Computed values

1. Σ51 (117)[1-10] symmetric tilt grain boundary in fcc Cu, pulled along its normal at 0 K with the lateral lattice held, 48-site bicrystal 2.5 Å across at its narrowest with boundaries 12 Å apart, 450 eV cutoff, strain counted from the clean bicrystal's length, tension positive: r2SCAN (remark: not fully relaxed) normal stress σ_n (ε = 18%) 11.4 GPa, normal stress σ_n (ε = 21%) 11.7 GPa, normal stress σ_n (ε = 24%) 11.3 GPa